Simulation summary

Ba4SiGeS4Se4 (No. 6), [010] axis strained by +1.5%, remaining dimensions unchanged; PBEsol (remark: without LO-TO splitting); top zone-centre optical mode: 507 1/cm
ordered WS1.5Se0.5 (No. 6); PET-MAD-S 1.6+D3(BJ) (machine-learned potential); average volume per atom: 19 Å3/atom
K2NbRuO6 (No. 123); PBEsol (remark: doubtful); ΔHf: -1.9 eV/atom
CaSn2Te3 (No. 164); LDA; ΔHf: -0.7 eV/atom
CdAlPS (No. 160); PBEsol; reciprocal of the direction-averaged inverse hole effective mass: 0.334 m_e; isotropic shear modulus μ (Hill approximation): 30.88 GPa; polycrystalline Young's modulus (Hill): 81.31 GPa; single-crystal elastic constant C11: 118.9 GPa; single-crystal elastic constant C12: 49.48 GPa
CdPbF6 (No. 148); HSE06; calculated lowest direct bandgap: 4.306 eV
monoclinic bismuth sesquioxide, (001) biaxial strain, ε∥ = +1.6%, ε⊥ = 0; B3LYP; calculated E_gap: 3.8 eV [observed: unstrained Bi2O3 (P21/c): band gap = 2.8 eV (approximate)]
BaIrRhO6 (No. 149), under uniaxial strain of -0.5% in the [0001] direction; rev-vdW-DF2; calculated E_gap: 0.0 eV